Calculated properties

r2SCAN+rVV10 run on CaCo2Si3 in I4/mmm finished: bulk modulus = 128 GPa
r2SCAN run on TaPd12In3 in I4/mmm, no. 139 finished: bulk modulus = 172 GPa
r2SCAN run on CoNbO4 in I41md finished: bulk modulus = 238 GPa
r2SCAN+U run on nickel perchlorate (Ni(ClO4)2) in R-3, no. 148 finished: bulk modulus = 13 GPa
r2SCAN run on ScZrCoSi2 in C2/m finished: bulk modulus = 142 GPa
r2SCAN run on CaPd4Ge2 in P42/mnm, no. 136 finished: bulk modulus = 129 GPa
r2SCAN+rVV10 run on Mg2Al2Se3S2 in P-3m1, no. 164 finished: bulk modulus = 41 GPa
r2SCAN+rVV10 run on ternary skutterudite Ge3Ir2S3 finished: bulk modulus = 139 GPa
r2SCAN+rVV10 run on CsUF6 in R-3 finished: bulk modulus = 20 GPa
r2SCAN+D4 run on BiSb24As7S48 in Cm, no. 8 finished: bulk modulus = 24 GPa
r2SCAN+rVV10 run on Rb4AuI3 in Cmmm, no. 65 finished: bulk modulus = 13 GPa
r2SCAN run on CaPt4Si2 in Pnma, no. 62 finished: bulk modulus = 158 GPa
r2SCAN run on Ba2UO5 in C2/c, no. 15 finished: bulk modulus = 90 GPa
LDA run on Sc4ZrN5 in Immm, no. 71 finished: bulk modulus = 241 GPa
r2SCAN+rVV10 run on MgGeF6 in R-3 finished: bulk modulus = 38 GPa
r2SCAN run on Ca7MgZr12O32 in Cm, no. 8 finished: bulk modulus = 119 GPa